Calculated properties

Within DFT-PBEsol, a ZnHfO₃(112̄0) slab (space group R3c) (7.9-Å-thick slab) is found to have an ionization potential of 6.5 eV. The (100) surface of LaBC (space group I4mm) (8.0 Å film) was studied in LDA+SOC, where its ionization potential equals 2.2 eV. Within PBE+D3(BJ), an alpha-quartz SiO₂(0001) slab (space group P3₂21) (9.1-Å-thick slab) is found to have an ionization potential of 8.4 eV. Experiment gives SiO2 (amorphous) an ionisation energy of 9.4 eV. Within PBE+D3(BJ), a two-dimensional crystal of ordered SnS₁.₈Se₀.₂ (space group Cm) (2-layer stack) (remark: doubtful) is found to have an ionization potential of 6.4 eV. A two-dimensional crystal of MnPS₃ (space group C2/m) (2-layer stack) was studied in DFT-HSE06 (remark: not the ground state), where its ionization potential equals 6.2 eV. Within r2SCAN+rVV10, the (010) surface of Hg2ZnTe3 (space group Imm2) (13.8 Å film) is found to have an ionization potential of 5.2 eV. Within DFT-PBE, a HfO₂(100) slab (space group P4₂/nmc) (3.5-Å-thick slab) is found to have an ionization potential of 6.2 eV. Within DFT-PBEsol, a CaGaN(100) slab (space group P4/nmm) (3.5-Å-thick slab) is found to have an ionization potential of 2.9 eV. Within HSE06@PBE, the (10-11) surface of Li2SnN2 (space group P-3m1) (5.0 Å film) is found to have an ionization potential of 3.9 eV. a zinc-blende GaN(110) slab (9.6-Å-thick slab) was studied in DFT-PBE, where its ionization potential equals 5.8 eV. As measured, GaN (P63mc) has an ionisation energy of 7.5 eV (p-type; sum of electron affinity and band gap). Within r2SCAN+D3(BJ), a two-dimensional crystal of BiSbTe₃ (space group R3m) (3-layer stack) (remark: doubtful) is found to have an ionization potential of 4.7 eV. Within DFT-HSE06, a two-dimensional crystal of SnO (space group Pmn2₁) (2-layer stack) is found to have an ionization potential of 5.7 eV. Experiment gives SnO (P4/nmm) an ionisation energy of 4.65 eV (film, p-type, measured in air, photoelectron spectroscopy in air). Within PBE0@PBE, a two-dimensional crystal of 1T-SnSe₂ (space group P3̄m1) (2-layer stack) is found to have an ionization potential of 6.8 eV. a WZ AlAs(112̄0) slab (8.1-Å-thick slab) was studied in DFT-PBE, where its ionization potential equals 5.5 eV. Measurements on AlAs (F-43m) find an ionisation energy of 6 eV. Within PBEsol+D3(BJ), an In₃PAsSb(010) slab (space group Imm2) (8.7-Å-thick slab) is found to have an ionization potential of 4.6 eV. A sheet of γ-InSe (space group R3m) (3 layers) was studied in HSE06@PBE, where its ionization potential equals 5.8 eV. Within DFT-r2SCAN, a two-dimensional crystal of MoSeTe (remark: doubtful) is found to have an ionization potential of 5.3 eV. A (010) slab of K₂Au₂GeSe₄ (≈10-Å-thick layer with the outermost Se substituted by S, indices in the ordered crystal's lattice basis) was studied in DFT-PBE, where its ionization potential equals 5.1 eV. Within DFT (LDA), an In₂GaP₃(010) slab (space group Imm2) (18.2-Å-thick slab) is found to have an ionization potential of 5.2 eV. Within DFT-PBE, a HgTe(110) slab (space group F4̄3m) (6.9-Å-thick slab) is found to have an ionization potential of 4.8 eV. Experimentally, HgTe (F-43m) has an ionisation energy of 5.5 eV (photoelectric threshold). Within HSE06@PBE, neutral Se on the S site (Se_S) in a sheet of WSSe (in-plane strain ε_xx = ε_yy = -1%, 36 atoms per cell) (remark: doubtful) is found to have an ionization potential of 5.3 eV. A two-dimensional crystal of ordered In₀.₅Ga₀.₅S (space group R3m) (4-layer stack) was studied in HSE06@PBE (remark: doubtful), where its ionization potential equals 6.7 eV. Within vdW-DF-C09, an InBPAs(112̄0) slab (space group P3m1) (7.4-Å-thick slab) is found to have an ionization potential of 4.9 eV. Within PBE+U, a Sr₂HfTiO₆(100) slab (space group I4/m) (5.7-Å-thick slab) is found to have an ionization potential of 4.9 eV. Within r2SCAN+D3(BJ)-ATM, an Al₅GaAs₆(101̄0) slab (space group P31m) (18.2-Å-thick slab) is found to have an ionization potential of 5.5 eV. Within rVV10, a two-dimensional crystal of Zn₂PBr (space group R3m) (1 layer thick) (remark: doubtful) is found to have an ionization potential of 4.2 eV. Within DFT (LDA), an AgTaO₃(112̄0) slab (space group R3̄c) (8.2-Å-thick slab) is found to have an ionization potential of 6.2 eV. The (11-20) surface of MgZnNF (space group P-6m2) (7.0 Å film) was studied in PBEsol+D3, where its ionization potential equals 4.6 eV. Within DFT-r2SCAN, a sheet of GeTiO3 is found to have an ionization potential of 6.0 eV. Within DFT-r2SCAN, a Ga₂BSbAs₂(112̄0) slab (space group P3m1) (9.7-Å-thick slab) is found to have an ionization potential of 5.0 eV. a MgCd₂ZnS₄(010) slab (space group Cm) (4.0-Å-thick slab) was studied in PBEsol+D3, where its ionization potential equals 6.4 eV. Within DFT-r2SCAN, the (110) surface of zinc-blende SiGe (space group F-43m) (11.7 Å film, hydrogen-capped) is found to have an ionization potential of 4.6 eV.